Q: What does DFT (PBEsol) give for Pt-site Co in hexagonal TaMoRu₃Pt₃ (No. 187) (1/9 substitution)?
A: The density of states within about 0.4 eV of the Fermi energy is 0.655 states/eV per atom.

Task: estimate the BLYP result for a neutral vacant vanadium site (site 3 of 6) in monoclinic V₁₆SiC₄ (No. 12) (42-atom host supercell).
Answer: density of states within about 0.4 eV of the Fermi energy 0.832 states/eV per atom

Task: estimate the WC result for monoclinic CoNi₂Si₃ (No. 11).
Answer: density of states within about 0.4 eV of the Fermi energy 0.269 states/eV per atom

Task: estimate the DFT (PBEsol) result for orthorhombic BaSrLa₂Ni₂O₈ (No. 38) (remark: doubtful: the average over energy may be far from the value at the Fermi level itself, and can even change the other way).
Answer: density of states within about 0.4 eV of the Fermi energy 0.191 states/eV per atom

Q: What does DFT-LDA give for a neutral Ir vacancy (next to 8 Co and 4 Ni) in Ir2RhCo4Ni (P4/mmm) (32-atom cell)?
A: The density of states within about 0.4 eV of the Fermi energy is 1.661 states/eV per atom, the spin polarization near E_F is -15.50 %, the net spin magnetization integrated over the cell is 27.08 Bohr magnetons and the largest local magnetic moment (spin contribution) is 1.530 Bohr magnetons.

Q: What does HSE06 hybrid DFT give for W-site Zr (next to 8 W) in cubic V₃W₅ (No. 229) (1/20 substitution)?
A: The density of states within about 0.4 eV of the Fermi energy is 0.607 states/eV per atom.

Task: estimate the HSE06 hybrid DFT result for a neutral vacant Ru site in cubic K₂NbRuO₆ (No. 225) (40-atom host supercell) (remark: doubtful: the cells may be in different spin or electronic states, so their differences needn't come from the stated change).
Answer: density of states within about 0.4 eV of the Fermi energy 0.358 states/eV per atom

Task: estimate the r²SCAN+SOC result for Sr-site Zr in tetragonal SrRuRhP₂ (No. 119) (1/5 substitution).
Answer: density of states within about 0.4 eV of the Fermi energy 0.398 states/eV per atom

Q: What does r2SCAN meta-GGA give for ZrNbTa2Si2 (P4mm)?
A: The density of states within about 0.4 eV of the Fermi energy is 0.407 states/eV per atom.

Q: What does DFT (PBEsol) give for orthorhombic CoAgAl₂ (No. 67)?
A: The density of states within about 0.4 eV of the Fermi energy is 0.188 states/eV per atom and the maximum zone-centre phonon frequency ω_max of the modelled cell is 436.0 cm^-1.

Task: estimate the HSE06 hybrid DFT result for a neutral vacant Cu site in orthorhombic Ru₃CuAl₄ (No. 47) (32-atom host supercell).
Answer: density of states within about 0.4 eV of the Fermi energy 0.212 states/eV per atom

Q: What does rev-vdW-DF2 give for Nb-site Na (8-fold site) in hexagonal Nb₅Si₃ (No. 193) (1/20 substitution)?
A: The density of states within about 0.4 eV of the Fermi energy is 0.697 states/eV per atom.

Task: estimate the rVV10 result for Te-site Cl (3-fold site) in rhombohedral In₃Te₄ (No. 166) (1/16 substitution) (remark: doubtful).
Answer: density of states within about 0.4 eV of the Fermi energy 0.326 states/eV per atom

Task: estimate the r2SCAN meta-GGA result for a neutral Ta vacancy in HfZrTa4 (F-43m) (24-atom cell).
Answer: density of states within about 0.4 eV of the Fermi energy 1.324 states/eV per atom

Task: estimate the OFR2 result for cubic MgYAu₂ (No. 225).
Answer: density of states within about 0.4 eV of the Fermi energy 0.532 states/eV per atom

Q: What does DFT (PBEsol) give for a neutral C vacancy in Hf4GeC2Bi (P-6m2) (32-atom cell)?
A: The density of states within about 0.4 eV of the Fermi energy is 0.469 states/eV per atom.